First-principles data

| compound | symmetry | case | theory | result |
|---|---|---|---|---|
| Ta3Ru | Fm-3m | - | r²SCAN+SOC | DOS within ~0.2 eV of EF 0.552 states/eV per atom; ⟨vF⟩ 5.131 10⁵ m/s |
| Pd25Ge9 | P-3 | Sb substituting for Ge (8-fold site), 1 in 9 | LDA | DOS within ~0.4 eV of EF 0.426 states/eV per atom |
| Al8Mo3 | C2/m, No. 12 | Sb-on-Mo substitution (11-fold site), substituted fraction x = 1/9 | r2SCAN | lattice parameter a 9.061 angstrom; lattice parameter b 3.732 angstrom; cell parameter along the c axis 10.17 angstrom; ⟨d⟩ from the doped site to its 11 NNs 2.900 angstrom; change in average atomic volume 3.150 % |
| In2Se5(100) surface | I4/m, No. 87 | 7.3-Å-thick slab | r2SCAN | ionization energy 6.2 eV |